Relaxed structures from a DFT study of As on Ge's site next to As on Ge's site in GeO2 (P42/mnm)

They can include metastable forms and reference structures, such as a clean host or a free molecule. Learned potentials proposed many of the starting structures, and made any amorphous part.

A periodic cell (As2Ge46O96, charge +2), relaxed in HSE06:
144
Lattice="0 8.8155 8.5845 8.8155 0 -8.5845 0 8.8155 -8.5845" pbc="T T T"
O 7.481 7.472 -14.311
O 7.976 5.269 -12.885
Ge 6.611 6.615 -12.869
O 5.261 7.964 -12.874
O 7.964 9.667 -12.874
O 7.465 7.466 -11.443
Ge 4.408 8.819 -11.444
O 5.755 10.167 -11.446
O 7.464 11.876 -11.446
Ge 8.811 13.223 -11.444
O 7.961 5.256 -10.015
Ge 6.611 6.609 -10.013
O 5.243 7.956 -10.005
O 3.536 9.655 -10.002
O 7.96 9.671 -10.012
Ge 6.613 11.018 -10.023
O 5.259 12.371 -10.008
O 7.976 14.095 -10.002
O 7.457 3.057 -8.579
O 5.744 5.757 -8.581
O 7.46 7.462 -8.584
Ge 4.44 8.848 -8.578
O 1.316 10.115 -8.581
O 5.761 10.174 -8.585
O 3.033 11.847 -8.584
O 7.457 11.87 -8.585
Ge 8.783 13.191 -8.578
O 5.784 14.598 -8.584
O 7.516 16.315 -8.581
O 3.043 7.445 -8.539
O 8.002 0.814 -7.199
Ge 6.576 2.24 -7.158
O 5.233 3.582 -7.151
O 3.521 5.295 -7.152
O 7.96 5.255 -7.153
As 2.228 6.588 -7.16
Ge 6.616 6.608 -7.155
O 0.874 7.942 -7.193
O 5.259 7.968 -7.153
O 3.548 9.67 -7.156
O 7.959 9.672 -7.154
Ge 6.613 11.018 -7.153
O 5.26 12.37 -7.157
O 7.961 14.083 -7.156
Ge 2.201 11.026 -7.139
Ge 6.605 15.43 -7.139
O 1.359 5.789 -5.779
O 3.026 7.456 -5.779
O 5.773 1.347 -5.736
O 7.468 3.042 -5.736
O 3.057 3.07 -5.728
Ge 4.408 4.407 -5.7
O 5.745 5.758 -5.728
O 7.461 7.465 -5.723
Ge -0.001 8.816 -5.696
Ge 4.436 8.847 -5.729
O 1.344 10.15 -5.726
O 5.761 10.174 -5.72
O 3.054 11.868 -5.716
O 7.457 11.869 -5.72
Ge 4.407 13.224 -5.725
Ge 8.784 13.195 -5.729
O 5.763 14.577 -5.717
O 3.556 0.856 -4.292
Ge 6.612 2.204 -4.294
O 0.861 3.569 -4.302
O 5.259 3.556 -4.286
O 3.544 5.271 -4.294
O 7.959 5.259 -4.292
Ge 2.203 6.612 -4.277
Ge 6.611 6.609 -4.299
O 0.862 7.954 -4.296
O 5.246 7.954 -4.302
O 3.547 9.655 -4.3
O 7.96 9.671 -4.292
Ge 2.2 11.02 -4.285
Ge 6.611 11.02 -4.282
O 0.851 12.369 -4.29
O 5.263 12.368 -4.293
O 3.552 14.079 -4.292
O 3.055 3.055 -2.865
Ge 0.003 4.408 -2.861
Ge 4.407 4.408 -2.852
O 1.352 5.756 -2.863
O 5.76 5.76 -2.865
O 3.059 7.464 -2.863
O 7.472 7.473 -2.86
Ge 4.408 8.813 -2.861
O 1.349 10.166 -2.859
O 5.772 10.157 -2.851
O 3.059 11.873 -2.859
O 7.474 11.859 -2.851
Ge 4.407 13.224 -2.876
O 5.757 14.572 -2.859
Ge 0 8.815 -2.849
O 1.341 14.588 -2.849
O 3.043 16.289 -2.849
Ge 2.203 2.206 -1.444
O 0.85 3.541 -1.427
O 3.556 5.26 -1.424
Ge 2.202 6.613 -1.425
Ge 6.609 6.613 -1.444
O 0.854 7.961 -1.428
O 5.274 7.965 -1.427
O 7.982 9.649 -1.388
O 3.56 9.67 -1.431
Ge 2.207 11.019 -1.428
Ge 6.584 11.046 -1.423
O 0.859 12.388 -1.421
O 5.254 12.377 -1.436
O 3.551 14.08 -1.43
Ge 2.229 15.402 -1.441
O 0.847 16.784 -1.384
Ge 0.005 4.414 0.001
Ge 4.407 4.408 0.002
O 1.352 5.756 0.001
O 3.059 7.463 0.001
Ge 0 8.815 0.002
Ge 4.401 8.81 0.001
O 1.353 10.171 0
O 5.758 10.174 0.005
O 3.058 11.886 0.004
Ge 4.408 13.223 -0.014
O 1.371 14.588 0.045
O 0.85 3.541 1.429
O 3.558 5.258 1.427
Ge 2.202 6.613 1.431
O 0.852 7.963 1.43
O 5.274 7.966 1.429
O 3.56 9.67 1.432
Ge 2.207 11.015 1.43
O 0.848 12.372 1.432
Ge 0.004 4.41 2.862
O 1.352 5.756 2.862
O 3.059 7.464 2.862
Ge 0 8.816 2.855
Ge 4.406 8.811 2.862
O 1.351 10.169 2.861
Ge 2.204 6.612 4.288
O 0.855 7.961 4.293
Ge 2.206 11.019 4.285
Ge 0 8.816 5.701
O 1.342 10.159 5.725
As 0.002 8.814 8.574

A periodic cell (As2Ge46O96), relaxed in HSE06:
144
Lattice="0 8.8155 8.5845 8.8155 0 -8.5845 0 8.8155 -8.5845" pbc="T T T"
O 7.453 7.453 -14.288
O 7.969 5.267 -12.878
Ge 6.615 6.615 -12.869
O 5.266 7.969 -12.878
O 7.958 9.673 -12.828
Ge 8.813 4.414 -11.449
O 7.463 7.463 -11.431
Ge 4.413 8.814 -11.449
O 5.756 10.167 -11.443
O 7.464 11.875 -11.443
O 7.959 5.256 -10.009
Ge 6.609 6.61 -10.012
O 5.256 7.96 -10.009
O 3.554 9.672 -10.025
O 7.959 9.672 -10.001
Ge 6.605 11.026 -10.014
O 5.263 12.368 -10.032
O 7.959 14.077 -10.025
O 7.492 3.015 -8.596
O 5.755 5.755 -8.587
O 3.015 7.492 -8.596
O 7.463 7.464 -8.584
Ge 4.398 8.819 -8.585
O 5.754 10.17 -8.585
O 1.436 10.252 -8.56
O 3.1 11.916 -8.581
O 7.461 11.877 -8.585
Ge 8.812 13.233 -8.585
O 5.715 14.531 -8.581
O 7.379 16.195 -8.56
As 0 8.816 -8.477
O 5.262 3.553 -7.161
O 3.553 5.263 -7.161
O 7.953 5.256 -7.16
Ge 6.609 6.609 -7.161
O 5.255 7.954 -7.16
O 7.959 9.672 -7.162
Ge 6.605 11.026 -7.155
Ge 6.609 2.206 -7.144
Ge 2.206 6.61 -7.144
O 3.57 9.676 -7.142
Ge 2.236 11.052 -7.136
O 5.266 12.365 -7.14
O 7.955 14.061 -7.142
Ge 6.579 15.395 -7.136
O 7.938 0.877 -7.004
O 0.877 7.939 -7.004
O 5.734 1.369 -5.71
O 3.058 3.059 -5.727
O 7.446 3.082 -5.71
Ge 4.407 4.408 -5.724
Ge 8.808 4.411 -5.721
O 1.369 5.735 -5.71
O 5.757 5.757 -5.727
O 3.081 7.447 -5.71
O 7.466 7.466 -5.734
Ge 4.41 8.809 -5.721
O 1.362 10.178 -5.704
O 5.771 10.156 -5.72
O 3.067 11.883 -5.709
O 7.475 11.86 -5.72
Ge 4.407 13.224 -5.726
O 5.748 14.564 -5.709
Ge 0 8.816 -5.64
Ge 6.606 2.209 -4.286
O 5.257 3.559 -4.289
O 3.558 5.258 -4.289
O 7.963 5.271 -4.291
Ge 2.209 6.607 -4.286
Ge 6.613 6.613 -4.304
O 5.27 7.963 -4.291
O 3.549 9.662 -4.294
O 7.978 9.653 -4.299
Ge 2.2 11.016 -4.285
Ge 6.586 11.045 -4.298
O 0.846 12.365 -4.294
O 5.254 12.377 -4.297
O 3.561 14.071 -4.297
Ge 2.229 15.402 -4.298
O 0.857 7.959 -4.244
O 3.047 3.048 -2.867
Ge 4.407 4.408 -2.863
O 1.351 5.756 -2.858
O 5.768 5.768 -2.867
O 3.059 7.464 -2.858
O 7.481 7.482 -2.88
Ge 4.402 8.818 -2.864
O 5.715 10.195 -2.889
O 3.059 11.875 -2.86
O 7.436 11.916 -2.889
Ge 0.002 13.218 -2.864
Ge 4.407 13.224 -2.861
O 1.379 14.531 -2.889
O 5.756 14.572 -2.86
O 3.1 16.252 -2.889
Ge 0 8.816 -2.828
O 1.352 10.168 -2.847
O 7.929 9.703 -1.664
O 0.886 16.745 -1.664
Ge 6.608 11.023 -1.466
Ge 2.207 15.424 -1.466
Ge 2.227 2.228 -1.419
O 0.856 3.554 -1.441
O 3.552 5.263 -1.447
Ge 2.21 6.606 -1.429
Ge 6.588 6.589 -1.419
O 0.856 7.959 -1.416
O 5.261 7.96 -1.441
O 3.559 9.672 -1.425
Ge 2.206 11.022 -1.428
O 0.856 12.375 -1.425
O 5.262 12.37 -1.429
O 3.553 14.078 -1.429
Ge 0.003 4.399 0
Ge 4.407 4.408 -0.002
O 1.354 5.754 0
O 3.061 7.462 0
Ge 0 8.816 0
Ge 4.417 8.812 0
O 5.8 10.139 -0.011
O 1.352 10.168 0.001
O 3.06 11.877 -0.002
Ge 4.407 13.224 -0.002
O 1.323 14.616 -0.011
O 0.86 3.571 1.443
O 3.549 5.266 1.444
Ge 2.21 6.606 1.429
O 0.856 7.96 1.423
O 5.245 7.956 1.443
O 3.56 9.678 1.424
Ge 2.206 11.022 1.424
O 0.862 12.376 1.424
Ge 0 8.816 2.828
O 1.34 5.772 2.865
O 3.044 7.475 2.865
Ge 4.405 8.823 2.864
O 1.349 10.165 2.85
Ge 0.007 13.221 2.864
O 0.837 7.979 4.285
O 3.545 9.668 4.293
Ge 2.202 11.018 4.281
O 0.852 12.361 4.293
As 0 8.816 5.69
O 1.334 10.15 5.704

A periodic cell (As2Ge46O96, charge +2), relaxed in DD-r2SCAN (24.9% exact exchange):
144
Lattice="0 8.7384 8.5328 8.7384 0 -8.5328 0 8.7384 -8.5328" pbc="T T T"
O 7.418 7.409 -14.225
Ge 8.736 8.74 -14.193
O 7.904 5.226 -12.807
Ge 6.553 6.557 -12.792
O 5.218 7.892 -12.797
O 7.891 9.586 -12.796
O 7.402 7.404 -11.374
Ge 4.369 8.742 -11.376
O 5.702 10.076 -11.376
O 7.401 11.775 -11.376
Ge 8.734 13.108 -11.376
O 7.889 5.212 -9.955
Ge 6.554 6.551 -9.952
O 7.888 9.589 -9.951
Ge 6.554 10.922 -9.961
O 5.199 7.883 -9.945
O 3.502 9.572 -9.942
O 5.216 12.261 -9.948
O 7.904 13.975 -9.942
O 7.396 3.031 -8.528
O 5.692 5.704 -8.529
O 3.017 7.383 -8.488
O 7.397 7.4 -8.533
Ge 4.399 8.768 -8.527
O 1.301 10.024 -8.53
O 5.707 10.082 -8.533
O 3.01 11.747 -8.532
O 7.394 11.769 -8.533
Ge 8.708 13.078 -8.527
O 5.73 14.466 -8.532
O 7.452 16.175 -8.53
O 7.928 0.81 -7.156
Ge 6.522 2.216 -7.115
O 5.192 3.547 -7.109
O 7.888 5.212 -7.11
O 3.487 5.251 -7.11
As 2.206 6.532 -7.117
Ge 6.558 6.551 -7.112
O 0.867 7.871 -7.15
O 5.214 7.894 -7.11
O 3.513 9.587 -7.113
O 7.887 9.59 -7.111
Ge 2.183 10.93 -7.096
Ge 6.554 10.922 -7.11
O 5.217 12.26 -7.114
O 7.89 13.964 -7.113
Ge 6.547 15.294 -7.096
O 5.721 1.332 -5.701
O 3.033 3.046 -5.694
O 7.406 3.018 -5.701
Ge 4.371 4.368 -5.667
O 1.344 5.737 -5.745
O 5.693 5.705 -5.694
O 3.001 7.394 -5.745
O 7.399 7.402 -5.689
Ge 4.394 8.767 -5.694
O 1.329 10.059 -5.692
O 5.708 10.082 -5.686
O 3.03 11.767 -5.682
O 7.395 11.769 -5.686
Ge 4.369 13.108 -5.69
Ge 8.709 13.082 -5.694
O 5.71 14.446 -5.682
O 3.522 0.852 -4.267
Ge 6.553 2.185 -4.267
O 0.857 3.536 -4.277
O 5.216 3.522 -4.261
O 3.511 5.227 -4.269
O 7.887 5.216 -4.267
Ge 6.554 6.552 -4.274
O 0.857 7.882 -4.27
O 5.203 7.882 -4.277
O 3.513 9.573 -4.275
O 7.888 9.589 -4.267
Ge 2.181 10.923 -4.259
Ge 6.553 10.924 -4.258
O 0.847 12.258 -4.264
O 5.22 12.257 -4.267
O 3.518 13.959 -4.266
Ge 2.184 6.554 -4.249
Ge 4.369 13.108 -2.858
O 3.031 3.031 -2.848
Ge 0.002 4.369 -2.844
Ge 4.368 4.37 -2.836
O 1.337 5.703 -2.846
O 5.707 5.707 -2.848
O 3.036 7.401 -2.846
O 7.409 7.41 -2.843
Ge 0 8.738 -2.831
Ge 4.37 8.736 -2.844
O 1.334 10.075 -2.842
O 5.719 10.065 -2.834
O 3.034 11.772 -2.842
O 7.412 11.757 -2.834
O 5.705 14.442 -2.842
O 1.326 14.458 -2.832
O 3.018 16.15 -2.832
Ge 2.184 2.187 -1.435
O 0.845 3.508 -1.419
O 3.522 5.216 -1.416
Ge 2.183 6.555 -1.416
Ge 6.551 6.554 -1.435
O 0.85 7.889 -1.42
O 5.231 7.893 -1.419
O 3.526 9.588 -1.422
O 7.91 9.567 -1.38
Ge 2.187 10.923 -1.42
Ge 6.529 10.948 -1.415
O 0.855 12.278 -1.412
O 5.211 12.265 -1.428
O 3.517 13.96 -1.421
Ge 2.207 15.269 -1.433
O 0.841 16.635 -1.376
Ge 0.004 4.375 0.001
Ge 4.369 4.37 0.002
O 1.338 5.702 0.001
O 3.036 7.401 0.001
Ge 0 8.738 0.002
Ge 4.363 8.734 0.001
O 1.338 10.08 0
O 5.707 10.081 0.005
O 3.034 11.785 0.003
Ge 4.37 13.106 -0.014
O 1.355 14.46 0.045
O 0.845 3.508 1.42
O 3.524 5.214 1.419
Ge 2.183 6.555 1.422
O 0.848 7.891 1.422
O 5.231 7.893 1.42
O 3.526 9.589 1.423
Ge 2.188 10.918 1.421
O 0.844 12.263 1.423
Ge 0.003 4.37 2.844
O 1.337 5.703 2.844
O 3.035 7.401 2.844
Ge 0 8.738 2.837
Ge 4.368 8.735 2.844
O 1.336 10.078 2.844
Ge 2.185 6.554 4.261
O 0.85 7.889 4.267
Ge 2.187 10.923 4.259
Ge 0 8.739 5.665
O 1.328 10.068 5.69
As 0.001 8.737 8.522

A periodic cell (As2Ge46O96), relaxed in DD-r2SCAN (24.9% exact exchange):
144
Lattice="0 8.7384 8.5328 8.7384 0 -8.5328 0 8.7384 -8.5328" pbc="T T T"
O 7.391 7.392 -14.2
O 7.897 5.225 -12.801
Ge 6.557 6.558 -12.791
O 5.224 7.898 -12.801
O 7.885 9.592 -12.749
Ge 8.735 4.376 -11.38
O 7.4 7.401 -11.361
Ge 4.375 8.736 -11.38
O 5.702 10.076 -11.374
O 7.401 11.774 -11.374
Ge 6.551 6.552 -9.951
O 3.519 9.589 -9.965
Ge 6.547 10.929 -9.954
O 5.219 12.258 -9.971
O 7.887 13.958 -9.965
O 7.887 5.213 -9.949
O 5.212 7.888 -9.949
O 7.886 9.59 -9.94
O 7.43 2.989 -8.544
O 5.701 5.702 -8.535
O 2.988 7.431 -8.544
O 7.401 7.402 -8.532
Ge 4.359 8.743 -8.533
O 5.7 10.078 -8.533
O 1.425 10.164 -8.501
O 3.075 11.814 -8.53
O 7.398 11.776 -8.533
Ge 8.733 13.118 -8.533
O 5.662 14.402 -8.53
O 7.312 16.052 -8.501
As -0.001 8.739 -8.404
Ge 6.549 2.189 -7.103
O 5.218 3.52 -7.119
O 3.519 5.219 -7.119
O 7.88 5.212 -7.117
Ge 2.188 6.55 -7.103
Ge 6.55 6.551 -7.117
O 5.211 7.881 -7.117
O 3.537 9.595 -7.098
O 7.887 9.59 -7.118
Ge 6.547 10.929 -7.113
Ge 2.217 10.957 -7.091
O 5.221 12.255 -7.097
O 7.882 13.939 -7.098
Ge 6.52 15.259 -7.091
O 7.87 0.868 -6.959
O 0.867 7.871 -6.959
O 5.684 1.353 -5.677
O 3.035 3.036 -5.693
O 7.385 3.054 -5.677
Ge 4.368 4.37 -5.69
Ge 8.732 4.372 -5.687
O 1.352 5.685 -5.677
O 5.702 5.704 -5.693
O 3.053 7.386 -5.677
O 7.402 7.403 -5.699
Ge 4.371 8.733 -5.687
O 1.346 10.086 -5.667
O 5.718 10.065 -5.686
O 3.042 11.781 -5.673
O 7.412 11.758 -5.686
Ge 4.369 13.108 -5.69
O 5.695 14.435 -5.673
Ge -0.001 8.739 -5.597
Ge 6.547 2.191 -4.26
O 5.213 3.525 -4.264
O 3.524 5.214 -4.264
O 7.889 5.226 -4.266
Ge 2.19 6.548 -4.26
Ge 6.553 6.554 -4.277
O 5.225 7.89 -4.266
O 3.513 9.579 -4.268
O 7.906 9.571 -4.275
Ge 2.18 10.92 -4.258
Ge 6.531 10.945 -4.273
O 0.84 12.252 -4.268
O 5.211 12.266 -4.272
O 3.526 13.95 -4.272
Ge 2.206 15.271 -4.273
O 0.852 7.886 -4.216
O 7.417 7.418 -2.865
O 5.657 10.106 -2.875
O 7.37 11.82 -2.875
O 1.367 14.396 -2.875
O 3.08 16.11 -2.875
O 3.023 3.024 -2.849
Ge 4.368 4.37 -2.845
O 1.336 5.703 -2.841
O 5.714 5.715 -2.849
O 3.035 7.402 -2.841
Ge -0.001 8.739 -2.808
Ge 4.362 8.741 -2.847
O 1.337 10.076 -2.828
O 3.034 11.773 -2.842
Ge 0.002 13.102 -2.847
Ge 4.368 13.108 -2.845
O 5.703 14.443 -2.842
O 7.849 9.628 -1.676
O 0.888 16.588 -1.676
Ge 6.552 10.925 -1.46
Ge 2.185 15.291 -1.46
Ge 2.205 2.206 -1.409
O 0.85 3.52 -1.433
O 3.518 5.22 -1.438
Ge 2.19 6.548 -1.421
Ge 6.532 6.533 -1.409
O 0.851 7.887 -1.407
O 5.218 7.888 -1.433
O 3.525 9.589 -1.416
Ge 2.186 10.926 -1.418
O 0.85 12.265 -1.416
O 5.218 12.258 -1.42
O 3.519 13.957 -1.42
Ge 0.004 4.36 0
Ge 4.368 4.37 -0.002
O 1.339 5.701 0
O 3.037 7.399 0
Ge -0.001 8.739 0.001
Ge 4.378 8.734 0
O 5.749 10.047 -0.012
O 1.336 10.076 0.001
O 3.036 11.775 -0.002
Ge 4.368 13.108 -0.004
O 1.307 14.488 -0.012
O 0.855 3.538 1.435
O 3.516 5.222 1.436
Ge 2.19 6.548 1.42
O 0.85 7.888 1.414
O 5.2 7.883 1.435
O 3.527 9.596 1.415
Ge 2.187 10.926 1.415
O 0.857 12.266 1.415
O 1.325 5.719 2.847
O 3.019 7.413 2.847
Ge -0.001 8.739 2.812
Ge 4.366 8.745 2.846
O 1.335 10.075 2.833
Ge 0.005 13.105 2.846
O 0.831 7.907 4.258
O 3.512 9.587 4.267
Ge 2.184 10.923 4.255
O 0.848 12.251 4.267
As -0.001 8.739 5.659
O 1.32 10.059 5.668

A periodic cell (As2Ge46O96, charge +2), relaxed in r2SCAN:
144
Lattice="0 8.8232 8.6103 8.8232 0 -8.6103 0 8.8232 -8.6103" pbc="T T T"
O 7.487 7.479 -14.353
Ge 8.821 8.825 -14.321
O 7.981 5.275 -12.923
Ge 6.617 6.621 -12.908
O 5.267 7.97 -12.913
O 7.969 9.677 -12.911
O 7.472 7.474 -11.477
Ge 4.412 8.827 -11.479
O 5.759 10.175 -11.48
O 7.471 11.887 -11.48
Ge 8.819 13.235 -11.479
Ge 6.618 11.028 -10.053
O 7.967 5.261 -10.046
Ge 6.617 6.615 -10.043
O 5.248 7.962 -10.036
O 3.538 9.665 -10.033
O 7.966 9.681 -10.042
O 5.265 12.381 -10.038
O 7.982 14.108 -10.033
O 7.466 3.06 -8.606
O 5.749 5.761 -8.607
O 3.048 7.455 -8.569
O 7.467 7.47 -8.61
Ge 4.443 8.855 -8.605
O 1.318 10.127 -8.608
O 5.765 10.182 -8.611
O 3.038 11.86 -8.61
O 7.464 11.882 -8.611
Ge 8.791 13.203 -8.605
O 5.787 14.608 -8.61
O 7.519 16.328 -8.608
O 8.003 0.82 -7.216
Ge 6.584 2.239 -7.18
O 5.241 3.583 -7.173
O 3.526 5.297 -7.174
O 7.966 5.261 -7.175
As 2.229 6.594 -7.181
Ge 6.622 6.614 -7.177
O 0.873 7.95 -7.209
O 5.264 7.973 -7.175
O 3.549 9.68 -7.177
O 7.965 9.682 -7.176
Ge 2.204 11.036 -7.16
Ge 6.618 11.028 -7.175
O 5.267 12.38 -7.179
O 7.967 14.097 -7.177
Ge 6.61 15.442 -7.16
O 5.777 1.347 -5.753
O 7.476 3.046 -5.753
O 1.357 5.791 -5.792
O 3.032 7.466 -5.792
O 3.061 3.073 -5.745
Ge 4.413 4.41 -5.717
O 5.75 5.762 -5.745
O 7.469 7.472 -5.741
Ge 4.439 8.854 -5.746
O 1.344 10.159 -5.743
O 5.765 10.181 -5.738
O 3.058 11.88 -5.733
O 7.465 11.881 -5.738
Ge 4.411 13.235 -5.742
Ge 8.792 13.207 -5.746
O 5.766 14.588 -5.733
O 3.558 0.858 -4.306
Ge 6.617 2.206 -4.306
O 0.863 3.571 -4.315
O 5.266 3.557 -4.299
O 3.547 5.276 -4.307
O 7.965 5.265 -4.306
Ge 2.205 6.618 -4.287
Ge 6.618 6.615 -4.313
O 0.863 7.96 -4.307
O 5.252 7.96 -4.315
O 3.548 9.665 -4.313
O 7.966 9.681 -4.307
Ge 2.202 11.03 -4.298
Ge 6.616 11.03 -4.296
O 0.853 12.379 -4.303
O 5.269 12.377 -4.306
O 3.554 14.093 -4.305
O 3.059 3.059 -2.874
Ge 0.002 4.411 -2.87
Ge 4.411 4.412 -2.861
O 1.352 5.76 -2.871
O 5.764 5.764 -2.874
O 3.064 7.471 -2.871
O 7.479 7.481 -2.869
Ge 0 8.823 -2.856
Ge 4.412 8.821 -2.87
O 1.349 10.174 -2.867
O 5.776 10.165 -2.86
O 3.062 11.885 -2.868
O 7.482 11.871 -2.86
Ge 4.411 13.235 -2.885
O 1.341 14.6 -2.859
O 5.761 14.584 -2.868
O 3.047 16.305 -2.859
Ge 2.206 2.209 -1.449
O 0.852 3.544 -1.432
O 3.558 5.266 -1.429
Ge 2.204 6.619 -1.428
Ge 6.614 6.617 -1.449
O 0.856 7.967 -1.432
O 5.279 7.971 -1.432
O 3.562 9.679 -1.435
O 7.986 9.661 -1.397
Ge 2.208 11.029 -1.432
Ge 6.591 11.056 -1.428
O 0.862 12.398 -1.425
O 5.26 12.386 -1.442
O 3.553 14.093 -1.435
Ge 2.23 15.416 -1.448
O 0.85 16.797 -1.394
Ge 0.005 4.418 0.001
Ge 4.411 4.412 0.002
O 1.352 5.76 0.001
O 3.063 7.471 0.001
Ge 0 8.823 0.002
Ge 4.405 8.818 0.001
O 1.353 10.179 0
O 5.763 10.181 0.005
O 3.062 11.898 0.003
Ge 4.413 13.233 -0.015
O 1.368 14.599 0.041
O 0.852 3.544 1.433
O 3.559 5.264 1.431
Ge 2.204 6.619 1.435
O 0.854 7.969 1.434
O 5.279 7.971 1.433
O 3.562 9.68 1.436
Ge 2.209 11.024 1.434
O 0.85 12.382 1.436
Ge 0.004 4.413 2.87
O 1.352 5.76 2.87
O 3.063 7.471 2.87
Ge 0 8.823 2.862
Ge 4.41 8.819 2.87
O 1.351 10.177 2.869
Ge 2.206 6.617 4.299
O 0.856 7.967 4.304
Ge 2.208 11.029 4.297
Ge 0 8.823 5.715
O 1.342 10.168 5.741
As 0 8.823 8.599

A periodic cell (As2Ge46O96), relaxed in r2SCAN:
144
Lattice="0 8.8232 8.6103 8.8232 0 -8.6103 0 8.8232 -8.6103" pbc="T T T"
O 7.461 7.462 -14.333
O 7.974 5.272 -12.918
Ge 6.62 6.621 -12.909
O 5.271 7.974 -12.918
O 7.964 9.683 -12.869
Ge 8.821 4.418 -11.484
O 7.47 7.471 -11.467
Ge 4.417 8.822 -11.484
O 5.759 10.175 -11.478
O 7.471 11.887 -11.478
O 3.555 9.681 -10.056
O 5.268 12.378 -10.062
O 7.965 14.091 -10.056
O 7.964 5.262 -10.041
Ge 6.615 6.615 -10.044
O 5.261 7.965 -10.041
O 7.964 9.682 -10.033
Ge 6.611 11.035 -10.045
O 7.499 3.019 -8.622
O 5.758 5.759 -8.614
O 3.019 7.5 -8.622
O 7.471 7.472 -8.611
Ge 4.403 8.827 -8.611
O 5.757 10.178 -8.611
O 1.431 10.255 -8.59
O 3.101 11.924 -8.607
O 7.469 11.889 -8.611
Ge 8.819 13.244 -8.611
O 5.722 14.546 -8.607
O 7.392 16.215 -8.59
As 0 8.823 -8.511
Ge 6.615 2.208 -7.165
O 5.268 3.555 -7.183
O 3.555 5.268 -7.183
O 7.959 5.262 -7.183
Ge 2.208 6.615 -7.165
Ge 6.615 6.615 -7.184
O 5.261 7.96 -7.182
O 3.57 9.684 -7.165
O 7.965 9.681 -7.185
Ge 6.611 11.035 -7.178
Ge 2.235 11.059 -7.158
O 5.271 12.375 -7.162
O 7.962 14.076 -7.165
Ge 6.587 15.411 -7.158
O 7.943 0.88 -7.028
O 0.879 7.944 -7.028
O 7.473 7.474 -5.752
O 5.737 1.369 -5.727
O 3.062 3.063 -5.746
O 7.454 3.086 -5.727
Ge 4.411 4.412 -5.742
Ge 8.816 4.414 -5.739
O 1.368 5.738 -5.727
O 5.76 5.761 -5.746
O 3.085 7.455 -5.727
Ge 0 8.823 -5.66
Ge 4.414 8.817 -5.739
O 1.361 10.185 -5.722
O 5.774 10.164 -5.738
O 3.07 11.894 -5.727
O 7.482 11.872 -5.738
Ge 4.411 13.235 -5.744
O 5.752 14.576 -5.727
Ge 6.612 2.211 -4.299
O 5.263 3.56 -4.303
O 3.56 5.263 -4.303
O 7.968 5.277 -4.305
Ge 2.21 6.613 -4.299
Ge 6.617 6.617 -4.319
O 0.859 7.964 -4.259
O 5.277 7.969 -4.305
O 3.551 9.672 -4.307
O 7.981 9.665 -4.316
Ge 2.202 11.026 -4.299
Ge 6.593 11.054 -4.312
O 0.849 12.375 -4.307
O 5.261 12.386 -4.31
O 3.562 14.084 -4.31
Ge 2.23 15.416 -4.312
O 3.052 3.053 -2.877
Ge 4.411 4.412 -2.873
O 1.351 5.76 -2.868
O 5.77 5.771 -2.877
O 3.063 7.472 -2.868
O 7.486 7.487 -2.889
Ge 4.405 8.825 -2.874
O 1.353 10.176 -2.857
O 5.723 10.199 -2.897
O 3.063 11.887 -2.869
O 7.447 11.923 -2.897
Ge 0.001 13.229 -2.874
Ge 4.411 13.235 -2.871
O 1.376 14.547 -2.897
O 5.76 14.583 -2.869
O 3.099 16.271 -2.897
Ge 0 8.823 -2.839
O 7.939 9.707 -1.649
O 0.884 16.763 -1.649
O 3.554 5.269 -1.452
Ge 6.611 11.035 -1.468
Ge 2.212 15.435 -1.468
Ge 2.23 2.231 -1.425
O 0.857 3.556 -1.446
Ge 2.211 6.612 -1.435
Ge 6.592 6.593 -1.425
O 0.858 7.965 -1.423
O 5.267 7.966 -1.446
O 3.561 9.682 -1.43
Ge 2.208 11.031 -1.433
O 0.858 12.385 -1.43
O 5.267 12.38 -1.434
O 3.556 14.091 -1.434
Ge 0.003 4.403 -0.001
Ge 4.411 4.412 -0.002
O 1.354 5.757 -0.001
O 3.066 7.469 -0.001
Ge 0 8.823 -0.002
Ge 4.42 8.82 -0.001
O 5.804 10.147 -0.012
O 1.351 10.175 -0.001
O 3.064 11.888 -0.004
Ge 4.411 13.235 -0.002
O 1.323 14.627 -0.012
O 0.861 3.571 1.446
O 3.551 5.272 1.448
Ge 2.212 6.611 1.432
O 0.858 7.965 1.425
O 5.252 7.962 1.446
O 3.561 9.687 1.428
Ge 2.208 11.032 1.427
O 0.864 12.385 1.428
Ge 0 8.823 2.834
O 1.34 5.775 2.872
O 3.048 7.483 2.872
Ge 4.409 8.83 2.871
O 1.349 10.173 2.858
Ge 0.006 13.233 2.871
O 0.842 7.981 4.294
O 3.546 9.678 4.305
Ge 2.206 11.029 4.291
O 0.854 12.37 4.305
As 0 8.823 5.707
O 1.336 10.16 5.722
